Computed values

When a tellurium atom occupying a bismuth lattice site (site 2 of 2) in LaY5Bi6 (C2/m) (1 in every 18 substituted) is calculated with optB88-vdW (remark: doubtful: it includes the strain energy of another functional's geometry), the substitution energy is -1.15 eV.
We ran DFT-PBEsol on Ti substituting for Zn in spinel ZnGa2O4 (Fd-3m) (25% Ti) (remark: doubtful: the moment doesn't fit the electron count, so bands are partly filled on this k-mesh) and found that its net spin moment of the cell is 1.22 μB and its largest spin moment on one atom is 0.885 μB.
When the (001) surface of Lu2TiO5 (Cmcm) (5.1 Å film) is calculated with DFT-HSE06, the theoretical band gap is 3.85 eV.
We ran DFT-PBEsol on KIrS2(11-20) (R3m) (12.9-Å-thick slab) and found that its ionization energy is 3.39 eV.
We ran r2SCAN+D3(BJ) on a 2D form of TaMoSe4 (Pmma) (4 ML) and found that its work function is 5.63 eV.
We ran HISS+SOC on CdZn3S2Te2(11-20) (P3m1) (6.2-Å-thick slab) and found that its ionization energy is 6.15 eV.
When a neutral Si vacancy (site 3 of 3) in Mn3Fe8Si5 (Pm-3m) (32-atom cell, from the pure elements) is calculated with DFT-HSE06 (remark: doubtful: it includes the strain energy of another functional's geometry), the formation energy is 0.77 eV.
We ran DFT-PBEsol on a nitrogen atom occupying an oxygen lattice site (site 1 of 3) in FeSeO4 (Pmn21) (doped with 12.5% nitrogen) (remark: not the ground state) and found that its net spin moment of the cell is 9 μB and its largest spin moment on one atom is 3.561 μB.
When a neutral Pt vacancy (site 3 of 5) in Mg3ScPt12 (P4/mmm) (32-atom cell) is calculated with DFT-PBEsol, the density of states within about 0.4 eV of the Fermi level is 0.754 states/eV per atom.
When neutral gold on the silicon site in NpAu2Si2 (I4/mmm) (supercell size: 25 atoms) is calculated with DFT-r2SCAN, the density of states within about 0.4 eV of the Fermi level is 0.454 states/eV per atom, the spin polarisation near the Fermi level is 36.75 %, the net spin moment of the cell is 20.07 μB and the largest spin moment on one atom is 3.870 μB.
When Y3Sb2Se(11-20) (P-3m1) (8.5-Å-thick slab) is calculated with N12, the work function is 3.22 eV.
When HfTiTa2Pt2S12 (P1) is calculated with r2SCAN+D3(BJ), the formation energy is -1.10 eV per atom.
We ran DFT-r2SCAN on BaCuAlSi2 (I-4m2) and found that its volume is 19.9 Å³ per atom.
We ran vdW-DF3-opt1 on TiRhPtAu(100) (I-4m2) (11.9-Å-thick slab) and found that its work function is 4.86 eV.
When MgLaSn (P4/nmm) is calculated with DFT-PBEsol, the density of states within about 0.4 eV of the Fermi level is 0.732 states/eV per atom.
When a beryllium atom occupying a germanium lattice site in A15 V3Ge (1 in every 8 substituted) is calculated with DFT-PBEsol, the density of states within about 0.4 eV of the Fermi level is 1.310 states/eV per atom.
When La5As4Bi(11-20) (R-3m) (6.5-Å-thick slab) is calculated with DFT-HSE06, the work function is 3.46 eV.
When the (100) surface of NbTe4 (P4/mcc) (19.5 Å film) is calculated with DFT-r2SCAN, the surface energy is 0.14 J/m².
When NbW2Mo(110) (Fm-3m) (4.5-Å-thick slab) is calculated with DFT-HSE06, the density of states within about 0.2 eV of the Fermi level is 0.728 states/eV per atom.
We ran mBEEF on Zr3NiCu2Al3 (P31m) and found that its density of states within about 0.4 eV of the Fermi level is 0.552 states/eV per atom.
When neutral cobalt on the tellurium site in La6CoTe2 (P31m) (supercell size: 27 atoms) is calculated with DFT-PBEsol, the density of states within about 0.4 eV of the Fermi level is 1.191 states/eV per atom.
When Mg4Ta3MnN8 (R-3m) is calculated with HSEsol, the largest spin moment on one atom is 4.226 μB.
We ran PET-OMAD-S (machine-learned potential) on CsRbAuCl(11-20) (R3m) (9.6-Å-thick slab) and found that its surface energy is 0.17 J/m².
We ran HSE12s on the (11-20) surface of Hf3ZrN3 (R3m) (4.8 Å film) (remark: doubtful: the average over energy may be far from the value at the Fermi level itself, and can even change the other way) and found that its density of states within about 0.2 eV of the Fermi level is 0.475 states/eV per atom.